Calculated properties

Crystal, Method, Unit-cell parameter a [Å], Crystal density [g/cm^3], Average nearest-neighbour interatomic distance [Å], measured
cubic perovskite strontium cobaltate, PBEsol, 3.774, 6.008, 2.044, "a = 3.855 Å (cubic perovskite), density 5.605 g/cm³ (perovskite, from unit-cell volume)"